Simulation summary

At the rev-vdW-DF2//r2SCAN+rVV10 level, the reaction [C3H7O]* + Ru(tmm)(CO)3 → [C3H7O]Ru(tmm)(CO)2* + CO (Ru(tmm)(CO)3 = tricarbonyl(trimethylenemethane)ruthenium) at a full inhibitor layer of isopropanol (bound by iPrOH → C3H7O* + ½ H2; 5.0 per nm²) on bare TiN(100) surface (1.78 nm² periodic slab model) (remark: not checked against measurements; from a constrained structure, not a true saddle; its electronic state is in doubt) shows a surface reaction barrier starting from the adsorbed state of 6.22 eV.
According to transition-state theory on r2SCAN+rVV10, tricarbonyl(trimethylenemethane)ruthenium adsorbed on a full inhibitor layer of octylphosphonic acid (bound by OctPO3H2 → PC8H18O3* + ½ H2; 5.4 per nm²) on clean Cu(111) (A = 1.48 nm², P = 10 Pa) (remark: not checked against measurements; with estimated vibrations) has a log10 θ_mol,eq (fractional, non-reactive) at 250 °C of -11.2.
According to transition-state theory on ωB97M-V//r2SCAN+rVV10, the reaction Ru(tmm)(CO)3 → Ru(tmm)(CO)2* + CO (Ru(tmm)(CO)3 = tricarbonyl(trimethylenemethane)ruthenium) on monoclinic HfO₂(1̄11) hydroxylated to 2.3 OH/nm² at terminal sites and 2.3 OH/nm² at bridging sites (A = 1.31 nm², P = 10 Pa) (remark: r2SCAN+rVV10 missed its lab check on sticking probabilities) has an Arrhenius activation energy for reaction from the adsorbed state (250 °C) of 1.50 eV, a log10(k/s⁻¹) from the adsorbed state at 250 °C of -1.4, a decadic logarithm of the reverse reaction rate constant, k in s⁻¹, at 250 °C of 8.6 and a log10 of the reaction probability per surface collision at 250 °C of -11.1.
According to r2SCAN+rVV10, the reaction O-H* + Ru(EtCp)2 → O-Ru(EtCp)* + EtCpH (Ru(EtCp)2 = bis(ethylcyclopentadienyl)ruthenium) at a full inhibitor layer of 3-hexyne (bound by hexyne + H* → C6H11*; 2.7 per nm²), less one molecule per cell, on amorphous MoO₃ with 4.1 OH/nm² (model of the native oxide on Mo) (1.46 nm² periodic slab model) (remark: not checked against measurements; one patch of a glass that a learned potential made) has a reaction energy from the separated reactants to the adsorbed products of -0.12 eV.
According to transition-state theory on ωB97M-V//r2SCAN+rVV10, tricarbonyl(trimethylenemethane)ruthenium adsorbed on a full inhibitor layer of butanethiol (bound by BuSH → C4H9S* + H*; 0.7 per nm²) on a-SiO₂ in the dried state (surface concentration of free OH: 1.4/nm²) with Si sites that are strained and exposed (1.45 nm² periodic slab model) (remark: not checked against measurements; one patch of a glass that a learned potential made; the slab has a lower form; with estimated vibrations) has an activation energy of non-dissociative desorption at 250 °C (Arrhenius) of 0.68 eV, a log10(k_des/s⁻¹) for molecular desorption at 150 °C of 9.5, a log10(k_des/s⁻¹) for molecular desorption at 250 °C of 11.0 and a log10(k_des/s⁻¹) for molecular desorption at 350 °C of 12.1.
According to transition-state theory on rev-vdW-DF2//r2SCAN+rVV10, the reaction N-H* + MoCl5 → N-MoCl4* + HCl at a full inhibitor layer of butyltrihydroxysilane (bound by Si(nBu)(OH)3 + NH2* → SiC4H11O3* + NH3; 3.4 per nm²) on a-Si₃N₄ with 4.3 NH₂/nm² and 4.3 NH/nm² (A = 1.16 nm², P = 10 Pa) (remark: not checked against measurements; a higher saddle may lie on the way; from a constrained structure, not a true saddle; its edge-sharing tetrahedra may be unusually reactive; its electronic state is in doubt; one patch of a glass that a learned potential made; the slab has a lower form; with estimated vibrations) has a log10(k/s⁻¹) from the adsorbed state at 400 °C of -12.0.
According to transition-state theory on optB88-vdW//r2SCAN+rVV10, tetrakis(dimethylamido)hafnium adsorbed on a full inhibitor layer of butyl(dimethylamino)dimethylsilane (bound by SiMe2(nBu)(NMe2) → SiC8H20N* + ½ H2; 1.9 per nm²), less one molecule per cell, on clean Ru(0001) (1.57 nm² periodic slab model) (remark: not checked against measurements; the inhibitors move aside, over an unknown barrier; with estimated vibrations) has an activation energy of non-dissociative desorption at 250 °C (Arrhenius) of 2.07 eV, a log10(k_des/s⁻¹) for molecular desorption at 150 °C of -1.2, a log10(k_des/s⁻¹) for molecular desorption at 250 °C of 3.6 and a log10(k_des/s⁻¹) for molecular desorption at 350 °C of 6.8.
At the r2SCAN+rVV10 level, the reaction MoO2(acac)2 → C10H13MoO6* + H* (by C-H scission; MoO2(acac)2 = bis(acetylacetonato)dioxomolybdenum) at a full inhibitor layer of (dimethylamino)trimethylsilane (bound by SiMe3(NMe2) → SiC5H14N* + ½ H2; 2.0 per nm²), less one molecule per cell, on clean W(110) (1.48 nm² periodic slab model) shows an atoms-in-molecules (AIM) charge of the reacting W atom at the transition state of 0.29 e, an atoms-in-molecules (AIM) charge of the reacting C atom at the transition state of -0.18 e and an atoms-in-molecules (AIM) charge of the reacting H atom at the transition state of -0.13 e.